Calculated properties

| Compound | System | Functional | Remark | Result |
|---|---|---|---|---|
| dissociation step *Ru(CO)4 → *Ru(CO)3 + *CO on the (0001) facet of Ru | - | harmonic transition-state theory on optB88-vdW//rev-vdW-DF2 | the same calculation in rev-vdW-DF2 missed its lab check on barriers; a ligand is bound by another atom than usual; it probably has a faster way to split; an earlier saddle may be higher | log10 of the forward rate constant in s⁻¹ at 200 °C 12.5; log10 of the forward rate constant in s⁻¹ at 300 °C 12.8; log10 of the forward rate constant in s⁻¹ at 400 °C 12.9; log10 kb (s⁻¹ per site, unit coverages) at 300 °C 6.9 |
| the reaction CH3C(CH2)CH2* → tmm* + H* on Al-terminated Ni2Al3(10-11) | tmm: trimethylenemethane | harmonic transition-state theory on RPBE//rev-vdW-DF2 | - | log10 of the forward rate constant in s⁻¹ at 200 °C 4.6; log10 of the forward rate constant in s⁻¹ at 300 °C 6.1; log10 of the forward rate constant in s⁻¹ at 400 °C 7.2; log10 kb (s⁻¹ per site, unit coverages) at 300 °C 1.4 |
| Mo(C6H6)(CO)3* dissociation into Mo(CO)3* and C6H6* on Mo(110) with 9.1 preadsorbed NH per nm² | simulation cell of 1.75 nm² in the surface plane | harmonic transition-state theory on r2SCAN+rVV10//rev-vdW-DF2 | the same calculation in rev-vdW-DF2 missed its lab check on clean surfaces' barriers; the layer rearranges into a lower form than its reference; counts from the reactant's rearranged layer; the top may be too high, as its layer is in a higher form than the reactant's; only an estimate, as no saddle converged; may be too fast, as any rise to the separated fragments isn't counted | log10 of the forward rate constant in s⁻¹ at 200 °C -10.0; log10 of the forward rate constant in s⁻¹ at 300 °C -5.7; log10 of the forward rate constant in s⁻¹ at 400 °C -2.6 |
| CH3CH2OH(ads) → CH2CH2OH(ads) + H(ads) on Ir(111) at a CH2CHCH2 precoverage of 2.9 nm⁻² | simulation cell of 1.03 nm² in the surface plane | harmonic transition-state theory on r2SCAN+rVV10//rev-vdW-DF2 | the same calculation in rev-vdW-DF2 missed its lab check on clean surfaces' barriers | log10 of the forward rate constant in s⁻¹ at 200 °C 4.4; log10 of the forward rate constant in s⁻¹ at 300 °C 5.6; log10 of the forward rate constant in s⁻¹ at 400 °C 6.4; log10 kb (s⁻¹ per site, unit coverages) at 300 °C 4.4 |